Calculated properties

compound  space group  system  functional  result
RbC2O2  C2/m  -  r²SCAN  formation energy -1.11 eV/atom
CH5PO  P21/m  -  r2SCAN+D4  density 1.41 g/cm³; energy above competing phases 89 meV/atom
Ba2YNbO6  Fm-3m  -  TASK  computed excess of the least direct gap over the band gap in TASK 0.00 eV
TiCuGa  P63/mmc  -  r²SCAN  magnetic moment 0.00 μB/atom
NaTl-type LiCd  Fd-3m  -  GGA-PBE  volume 19.1 Å³/atom
LiNi2O4  Imma  ion: Li, by: vacancy, directions: 3  a learned potential (on structures that it relaxed and DFT didn't)  migration barrier for Li by vacancies in all three directions, by a learned potential 0.54 eV
CaMgAsH  P4/nmm  -  HSE  computed band gap 1.38 eV
AgTaO3  R-3c  -  HSE  computed least direct gap 3.54 eV